Calculated properties

Compound  Symmetry  System  Method  Remark  Result
H + Ar system (two neutral atoms in free space)  -  lowest electronic state found, relative to the separate atoms  scalar-relativistic r2SCAN  not checked against measurements  pair interaction energy at an interatomic distance of 1.2 Å 3.548 eV; pair interaction energy at an interatomic distance of 1.3 Å 2.649 eV; pair interaction energy at an interatomic distance of 1.4 Å 1.979 eV; pair interaction energy at an interatomic distance of 1.5 Å 1.472 eV; pair interaction energy at an interatomic distance of 1.6 Å 1.089 eV; pair interaction energy at an interatomic distance of 1.8 Å 0.587 eV
NiSi (nickel monosilicide)  Pnma  random substitution of silicon by boron, 12.0 per 100 lattice sites, or 24% of the Si sites  LDA on PBEsol geometries  a cell changed shape, which a film might not allow  N(E_F) 0.26 states/(eV atom)
thermally activated atomic layer deposition of TaSi2 on the Si termination of TaSi2(10-12) by alternating exposure to Ta[N(CH3)2]5 and then Si2H6  -  doses: 10 Pa for 2 s then 100 Pa for 10 s, with 5 s purges  a mean-field microkinetic model on rev-vdW-DF2 (worse than guessing on published processes)  this model missed its lab check; the model has no sink for the precursor's carbon, so any that stays limits growth; saturation is unsure, as dense layers rebuild the surface; no growth of TaSi2, with solid SiC favoured; that may be false, as this functional puts deposition too far uphill; not yet steady  net growth per cycle (GPC) of Si at 400 °C 0.00 atoms/nm²; net growth per cycle (GPC) of Ta at 400 °C 0.00 atoms/nm²
HfZrO4 (hafnium zirconate)  P-1  P at the Zr position (P(Zr)), an ordered alloy, with the pure elements as reservoirs  rev-vdW-DF2 with HSE06 band edges  not checked against measurements  defect formation energy with E_F halfway between the VBM and CBM 6.68 eV; most stable charge state with the Fermi level at midgap 1 e
amorphous InGaZnO4 with 6.9 OH per nm²  -  reaction O-ZnEt* + H2O → O-Zn(OH)* + C2H6 (co-reactant's ligand exchange; following O-H* + ZnEt2 → O-ZnEt* + C2H6; the grafted Zn is bonded to two O of the surface), 1.16 nm² cell  transition-state theory on ωB97M-V//r2SCAN+rVV10  r2SCAN+rVV10 missed its lab check on barriers; one patch of a glass that a learned potential made; the barrier may be largely the molecule's release from another site  common logarithm of the rate constant in s⁻¹ for the adsorbed reactant to cross the barrier at 400 °C 2.1
Ruddlesden-Popper Sr2TiO4  -  (001) film at +0.5% biaxial strain, space group I4/mmm  HSE06 on r2SCAN+rVV10 geometries  not checked against measurements  calculated band-gap energy 3.52 eV
HF-induced splitting of SiF3-OSiF3 (SiO2 model cluster) at its Si–O bond under aqueous conditions  -  3 further explicit waters, etchant at 1 mol/L, associative path  PBE0-D3(BJ)/SMD//B3LYP-D4  this method missed its lab check  Δ‡G at 25 °C (greatest increase from the reactants or any preceding local minimum) 30.9 kJ mol⁻¹; log10 of the pseudo-first-order Eyring rate constant per bond in s⁻¹ at 25 °C and 1 mol/L etchant 7.4
amorphous Ta2O5 with 4.7 OH per nm², carrying the product of O-H* + MoF6 → O-MoF5* + HF  -  reaction MoF5* + H2 → MoHF4* + HF, 1.27 nm² cell  r2SCAN+rVV10  not checked against measurements; one patch of a glass that a learned potential made; the gaseous product is hardly bound there; the precursor's own reaction is doubtful; the slab has a lower form  reaction energy with the products still adsorbed, referenced to the separated reactants 1.12 eV
elementary step Ni(NO)* → Ni* + NO* on the Si-terminated NiSi2(111) slab  -  -  harmonic transition-state theory on rev-vdW-DF2  this method missed its lab check on barriers; the surface itself rearranges; a lower minimum than the products' lies just after the saddle  log₁₀(k_−1/s⁻¹), reverse step, per site with θ = 1 for each reacting adsorbate, T = 300 °C 7.2
the reaction ZnF2* → ZnF* + F* on Ir(111)  -  -  RPBE//rev-vdW-DF2  -  E_TS − E_IS, with the adsorbed reactant as initial state 0.11 eV; E_TS relative to the gas-phase reactant -0.59 eV
RhAl (rhodium aluminide)  Pm-3m  randomly distributed C interstitials, 6.1 per 100 lattice sites  r2SCAN on PBEsol geometries  a cell changed shape, which a film might not allow  approximate percentage of the projected density of states at E_F on Rh atoms 92 %; approximate percentage of the projected density of states at E_F on Al atoms 4 %; approximate percentage of the projected density of states at E_F on C atoms 4 %
perovskite SrTiO3 with 1 La for Sr and 1 Al for Ti in 4 formula units  -  lowest arrangement found, (001) film clamped to the lattice of SrMoO3, space group P1, pseudocubic axes a ≤ b  PBEsol  not checked against measurements; for one orientation of the dopants; the cell is polar, so this may be a frozen ferroelectric's response; omits the quantum motion that keeps real SrTiO3 non-polar; includes local shifts around the defects  ionic polarisation (point-charge model, formal valences) 14.0 μC cm⁻²
AlMe3 adsorbed on a free monolayer of WSe2  -  coverage 0.66 per nm², intact  r2SCAN+rVV10  -  distortion energy of the surface on adsorption 0.00 eV; deformation energy of the adsorbate 0.08 eV; adsorbate-slab interaction energy, excluding deformation energies -0.62 eV; nonlocal dispersion component of E_ads -0.34 eV
otherwise bare Si(001)-2×1 with one Ge atom in the nearest like top site that isn't bonded to the site  -  reaction Cl* + H* → HCl(g) (recombinative desorption) at the two atoms of one dimer (Si-Cl and Si-H), 2.36 nm² cell  r2SCAN+rVV10  not checked against measurements  ΔE to the non-interacting products (reaction energy) 2.90 eV
SiHFBr⁻ formation by electron attachment to gas-phase SiHFBrI with loss of a neutral iodine atom  -  -  PBE0-D3(BJ)//ωB97X-D3(BJ)  not checked against measurements  thermochemical onset at 0 K 1.09 eV
W-substitutional Co in freestanding ML 2H-WS2  -  -  dielectric-dependent range-separated hybrid r2SCAN  such values missed their lab check  charge-state transition level (-1/-2) referenced to the VBM 2.75 eV; charge-state transition level (-1/-2) under the CBM 0.18 eV; (-1/-2) transition level referenced to vacuum -3.69 eV
amorphous 5:1:3 indium-gallium-zinc oxide  -  Zn atom (bonded to 5 O; to 4 O without the defect; 3.47 Å from the defect) at an O vacancy (charge 0; the missing O was bonded to 4 In; nearest metals In at 1.7 Å, In at 1.9 Å, In at 2.1 Å, In at 2.6 Å and Zn at 3.2 Å)  HSE06 on r2SCAN geometries  such values missed their lab check; a learned potential made the glass; it may ionize in a larger cell  ⁶⁷Zn quadrupole coupling constant (C_Q) 35.3 MHz
ZnO (zinc monoxide)  -  H at the O position (H(O)), with the pure elements as reservoirs  r2SCAN with HSE06 band edges  not checked against measurements  defect formation energy with E_F halfway between the VBM and CBM 2.96 eV; most stable charge state with the Fermi level at midgap 1 e
ferroelectric o-phase (Pca21) Hf0.5Zr0.5O2 (001) layer between two grounded Ti-terminated TiN (111) contacts  -  8 cation planes thick, ordered alloy, rock-salt TiN strained to fit the film, abrupt single-domain model, polarization counted from cubic fluorite, with Ti in place of all the outermost cations at its top interface, polarized toward the top interface  PBEsol on r2SCAN+rVV10 geometries  not checked against measurements; sensitive to spin; the film became distorted at an interface  out-of-plane internal field E_int in the film (positive if parallel to the polarization) -1.0 MV/cm
La:Hf0.5Zr0.5O2, tetragonal P42/nmc, 6.25% cation-site substitution with 1.56% compensating and 1.56% additional uncompensated O-site vacancies  -  stress-free, one quasi-random Hf15Zr15La2O62 cell  r2SCAN+rVV10  this method missed its lab check; the tetragonal cell is distorted, and is tetragonal only on average; the cell is held, and may deform if free; linear only in small fields; functionals disagree widely  mean static relative permittivity at constant strain 129.8; ε_min^S (static, smallest principal value) 21.8; intermediate principal value of the clamped static dielectric tensor 58.0; maximum principal value of the clamped static dielectric tensor (constant strain) 309.8
a (001) superlattice of rutile TiO2 and SiO2  -  1 and 3 cation planes in turn, stress-free, space group Cmmm, the ideal rutile cell's axes a ≤ b  LDA  the same calculation in PBEsol on the r2SCAN+rVV10 structure missed its lab check  electronic dielectric constant along a 4.35; high-frequency relative permittivity ε_∞ in the b direction 4.35; cc component of the high-frequency dielectric tensor ε_∞ 4.89
gas-phase reaction MoOI3 → MoOI2 + I  -  -  a collision-limit estimate on ωB97M(2)//PBE0-D3(BJ) with Lindemann falloff  not checked against measurements  log₁₀ k_ub (s⁻¹), upper bound at T = 300 °C and p(N2) = 100 Pa -5.0
TiN(111), with a full layer of NH in the places of the next N  -  reaction N-H* + RuO4 → N-RuO3(OH)*, 0.93 nm² cell  rev-vdW-DF2//r2SCAN+rVV10  not checked against measurements; a structure isn't fully relaxed; other bonds change too  reaction energy from the separated reactants to the adsorbed products, with the surface annealed -2.21 eV
TiSi2(001) (Strukturbericht C54, clean surface)  -  F atom (bonded to Ti of the surface) of reacted octafluorocyclobutane (split into F (on Ti), C4F5 (on Ti) and 2 × F (on Si and Ti)), coverage 0.64 per nm²  RPBE ΔSCF on r2SCAN+rVV10 geometries  its lab check passed, but had no case like this; the thin slab distorts; the surface is metastable, as it has a lower form; other products may be lower  F 1s XPS peak position on a Fermi-referenced binding-energy scale calibrated with one measured line 683.54 eV
carbon-bridged OSG (SiCOH) with bridging CH2:O = 1:3 (model Si32C16O48H32)  -  reaction Si-C + HCl → Si-Cl + H-C of one molecule with one Si-C bond, at one 1.87 Å bond picked for a low transition state, with the attacked Si bonded to 2 O and 2 C, and the leaving C to 2 H and 2 Si at angles of 108°, 108° and 120° to the bond  PBE0-D3(BJ) on r2SCAN+rVV10 geometries  the same calculation in r2SCAN+rVV10 missed its lab check on reaction energies; the glass is a bond-switching model  overall reaction energy from the free gas molecule and guest-free glass to the product (negative if downhill) 0.05 eV
ceria (CeO2)  Fm-3m  interstitial Cl  G₀W₀@r2SCAN + r2SCAN relaxation energies  a lower state may be missing; r2SCAN misplaces the host's 4f levels; the host's gap may be too narrow; a doubtful quasiparticle; not converged with the cell's size; not checked against measurements  charge-state transition level (+3/+1) referenced to the VBM 0.93 eV
the aqueous cleavage of the Si-O bond of Si(OH)2F-OH by HF2⁻  -  3 further explicit waters, etchant at 1 mol/L, associative path  ωB97M-V/SMD//B3LYP-D4  this method missed its lab check  Δ‡G at 25 °C (greatest increase from the reactants or any preceding local minimum) 29.3 kJ mol⁻¹; log10 of the pseudo-first-order Eyring rate constant per bond in s⁻¹ at 25 °C and 1 mol/L etchant 7.7; log10 of the bimolecular Eyring rate constant per bond (L mol⁻¹ s⁻¹, 25 °C, dilute limit) 7.7
gas-phase ligand exchange SiHCl3 + Al(N(CH3)2)3 → SiHCl2N(CH3)2 + Al(N(CH3)2)2Cl  -  -  ωB97X-D3(BJ)  -  distance between the newly bonded Si and N atoms in the first product 1.69 Å; Mayer bond order of the new Si-N bond in the first product 1.24; first product's Hirshfeld charge on silicon 0.37 e; distance between the newly bonded Al and Cl atoms in the second product 2.10 Å; MBO of the newly formed Al–Cl bond in product 2 1.13; Hirshfeld atomic charge of Al in the second reaction product 0.57 e
α-cristobalite SiO2(101) with 4.9 single silanols per nm²  -  O atom (in C6H18N3O3Sn; bonded to O and C; accepting an H bond from O) of the adsorbed product of the step O-Sn(NMe2)3* + O3 → O-Sn(NMe2)2(NMeCH2-OOOH)* (earlier: Sn(NMe2)4 binds at O-H and loses NMe2 as HNMe2), coverage 0.61 per nm²  PBEsol ΔSCF on r2SCAN+rVV10 geometries  not checked against measurements; the product may have lower forms; less sure, as electrons probably drifted into a level that the hole pulls down  ΔBE(O 1s) vs. O bonded to O in O3(g) -2.49 eV
dissociative electron capture by InI yielding In⁻ + I in the gas phase  -  -  PBE0-D3(BJ)//ωB97X-D3(BJ)  not checked against measurements; an atom's spin-orbit lowering may be too small  thermochemical onset at 0 K 2.87 eV
Si-doped wurtzite AlN with Si on 6.25% of cation sites and charge-compensating vacancies on 2.08% of cation sites  -  (0001) film at +1% biaxial strain, one quasi-random Al44Si3N48 cell  r2SCAN+rVV10  -  average Born effective charge of Al perpendicular to the c axis 2.55 e; mean Born effective charge of aluminum parallel to the c axis 2.71 e; average Born effective charge of Si perpendicular to the c axis 3.09 e; mean Born effective charge of silicon parallel to the c axis 3.16 e; average Born effective charge of N perpendicular to the c axis -2.53 e; mean Born effective charge of nitrogen parallel to the c axis -2.68 e
amorphous SiO2 with one OH group to six Si (modelled as Si36O75H6)  -  reaction Si-OH + H2O → Si-OH + H2O of one molecule with one Si-OH bond, at one 1.62 Å bond picked for a low transition state, with the attacked Si bonded to 4 O, and the leaving O to 1 H and 1 Si at an angle of 114° to the bond, in the product  r2SCAN+rVV10  the glass is a bond-switching model  Si–O distance (attacked atom to the molecule's O) 1.64 Å